{"compound": "OH-terminated amorphous SiO2 (4.1 OH nm⁻²)", "system": "reaction C4H10O3P* + H* → C4H10 + HO3P* at a full inhibitor layer of butylphosphonic acid (bound by BuPO3H2 + OH* → PC4H10O3* + H2O; 3.4 per nm²), simulation cell cross-section 1.45 nm²", "method": "r2SCAN+rVV10", "remark": "one patch of a glass that a learned potential made; the slab has a lower form", "H–C separation at the saddle point for the bond that forms [angstrom]": 1.21, "dTS(P–C) of the bond cleaved in the reaction [angstrom]": 2.29, "dTS(O–H) of the bond cleaved in the reaction [angstrom]": 1.61, "lower bound on the imaginary frequency along the reaction coordinate at the transition state [cm-1]": 396}